Calculated properties

Compound & Space group & Method & Result \\
\hline
KSc8Hf4C9Cl6 & C2/m & r²SCAN & density 5.02 g/cc; signed distance to the hull of all other phases (positive above) 14 meV per atom; cohesive energy E$_c$ 6.23 eV atom⁻¹; DOS(E$_F$) 0.17 per eV per atom \\
CsNi$_3$In$_5$ & P6/mmm, No. 191 & r2SCAN+rVV10 & density 6.40 g/cc; signed distance to the hull of all other phases (positive above) 51 meV per atom; cohesive energy E$_c$ 3.39 eV atom⁻¹; DOS(E$_F$) 0.31 per eV per atom \\
Be$_2$Sn$_3$Se$_3$S$_3$Cl$_4$ & P$\bar{1}$, No. 2 & r²SCAN & density 3.11 g/cc; signed distance to the hull of all other phases (positive above) 25 meV per atom; cohesive energy E$_c$ 3.49 eV atom⁻¹ \\
La$_4$Os$_{12}$Ir$_3$As$_{49}$ & R$\bar{3}$, No. 148 & GGA-PBEsol & density 9.38 g/cc \\